We ran HSEsol on In16SnSe8S15 in Cm and found that its volume is 29.9 Å³/atom. We ran DFT-HSE06 on Y3BiO7 in Cmcm and found that its volume is 13.7 Å³/atom. We ran r2SCAN+U on Mg7FeO8 in Fm-3m and found that its volume is 9.4 Å³/atom. When K4CaSi2Se2S4 in C2 is calculated with DFT-HSE06, the volume is 27.1 Å³/atom.